First-principles data

## hydroxylated α-Al2O3(0001) with a bridging OH density of 15.3 nm⁻², band of the antisymmetric deformation of SiH3 bonded to O (2 modes per cell) at the reacting site after the step O-H* + SiH3(NSi2H6) → O-SiH3* + disilazane, cell area 1.4 nm²
DFT-PBEsol results
remark: not checked against measurements; the product may have lower forms; rough, from few k-points
sum of the two in-plane components of the infrared intensity per cell: 150 km/mol

## AlN(0001) with NH3 on one quarter of the topmost Al atoms and NH2 on all the others, band of the symmetric N-H stretch of weakly hydrogen-bonded NH2 bonded to Al (6 modes per cell), cell area 1.0 nm²
rev-vdW-DF2 results
remark: not checked against measurements; the slab has an unscreened polarization field
absolute IR intensity A per cell (E-field perpendicular to the surface): 0.2 km/mol

## clean Si(100)-p(2×2) with buckled dimers, band of the skeletal bend at N bonded to two C and Si (mixed with the motion of the slab's own bonds; skeletal bend at Si bonded to N and three Si; the lower in wavenumber of 2 such; one mode per cell) at the reacting site after the step Hf(NEtMe)4 → Hf(NEtMe)3* + NEtMe*, cell area 1.2 nm²
DFT-PBEsol results
remark: not checked against measurements; the product may have lower forms; less sure, as it couples to atoms that were held
absolute IR intensity A per cell (E-field perpendicular to the surface): 0.3 km/mol

## β-Si3N4(0001) with 6.0 NH2 and 6.0 NH per nm², band of the rock of SiH3 bonded to N (mixed with the skeletal bend at Si bonded to four N; the higher in wavenumber of 2 such; one mode per cell) at the reacting site after the step N-H* + SiH3(NiPr2) → N-SiH3* + HNiPr2, 1.5 nm² cell
DFT-PBEsol results
remark: not checked against measurements; the product may have lower forms; rough, from few k-points
sum of the two in-plane components of the infrared intensity per cell: 120 km/mol

## trimethylsilylated amorphous SiO2 (2.1 OSiMe3 nm⁻², 2.1 OH nm⁻²), band of the symmetric Si-O stretch of OH bonded to Si (mixed with the bend of OH bonded to Si; motion of the slab's own bonds; one mode per cell), cell area 1.5 nm²
r2SCAN+rVV10 results
remark: not checked against measurements; one small patch, and a learned potential made the glass
absolute IR intensity A per cell (E-field perpendicular to the surface): 0.9 km/mol

## pristine Mo(110), band of the in-plane vibration of H bonded to three Mo (mixed with the up-and-down vibration of H bonded to three Mo; the higher in wavenumber of 2 such; one mode per cell) at the reacting site before the step Br* + H* → HBr (earlier: HBr dissociates at a bond to H), cell area 1.1 nm²
rev-vdW-DF2 results
remark: not checked against measurements
absolute IR intensity A per cell (E-field perpendicular to the surface): 0.4 km/mol

## pristine m-HfO2(-111) surface, band of the umbrella of CH3 bonded to Si (3 modes per cell) at the reacting site after the step SiMe3(NMe2) → SiMe3* + NMe2*, cell area 1.3 nm²
r2SCAN+rVV10 results
remark: not checked against measurements; the product may have lower forms
absolute IR intensity A per cell (E-field perpendicular to the surface): 14 km/mol

## hydroxylated hexagonal La2O3(0001) at a coverage of 10.0 OH per nm², band of the O-H stretch of hydrogen-bonded OH bonded to three La (one mode per cell), cell area 1.2 nm²
rev-vdW-DF2 results
remark: not checked against measurements; one of several forms of this termination
absolute IR intensity A per cell (E-field perpendicular to the surface): 14 km/mol

## otherwise H-covered Ge(001)-2×1, band of the rock of SiH3 bonded to Ge (4 modes per cell) at the reacting site after the step Si2H6(g) → SiH3* + SiH3* (at the two atoms of one dimer (bare Ge and bare Ge)), 2.6 nm² cell
DFT-PBEsol results
remark: not checked against measurements; the product may have lower forms
absolute IR intensity A per cell (E-field perpendicular to the surface): 0.5 km/mol

## zinc-blende ZnS(110) slab bearing two intact H2S, one SH and one H for every three surface Zn atoms, band of the wag of SH2 bonded to Zn (the lower in wavenumber of 2 such; 3 modes per cell), cell area 1.2 nm²
r2SCAN+rVV10 results
remark: not checked against measurements
absolute IR intensity A per cell (E-field perpendicular to the surface): 9.3 km/mol

## H-covered 3C-SiC(001)-2×1, band of the Si-H stretch of SiH bonded to two C and Si (one mode per cell) at the reacting site after the step CH3(g) + H* → CH4(g) (at a surface Si atom), cell area 1.5 nm²
DFT-PBEsol results
remark: not checked against measurements; the product may have lower forms
absolute IR intensity A per cell (E-field perpendicular to the surface): 8.9 km/mol

## H/Si0.5Ge0.5(100)-(2×1) with two H per dimer (one on each atom), band of the Ge-H stretch of GeH bonded to Ge and two Si (one mode per cell) at the reacting site after the step Si-H* + Hf(NMe2)4 → Si-Hf(NMe2)3* + HNMe2, cell area 1.2 nm²
DFT-PBEsol results
remark: not checked against measurements; one random arrangement of the alloy; the product may have lower forms; rough, from few k-points
sum of the two in-plane components of the infrared intensity per cell: 33 km/mol